Computed values

When LaPt2Ga3 (Cmcm) is calculated with r²SCAN, the occupation n_4s per Ga atom is 1.1, the centre of gravity of the occupied Ga 4s states with respect to the Fermi energy is -7.41 eV, the occupation n_4p per Ga atom is 2.2 and the centre of gravity of the occupied Ga 4p states with respect to the Fermi energy is -3.93 eV.
We ran r²SCAN on Sc3Ru2Si3 (Cmcm) and found that its spectral position of the reflectivity minimum is 580 nm and its dip reflectivity R_dip is 43 %.
When Rb2KPaSe4 (#10) is calculated with r2SCAN+rVV10, the centre of gravity of the occupied Pa 5f states with respect to the top of the valence band is -0.98 eV, the occupation n_4p per Se atom is 4.7 and the centre of gravity of the occupied Se 4p states with respect to the top of the valence band is -1.42 eV.
We ran r²SCAN on Fr2EuF4 (#139) and found that its Eu-projected spin moment magnitude from a calculation with spin-orbit coupling is 6.63 Bohr magnetons and its total m_s (with SOC) is 6.94 μB per formula unit.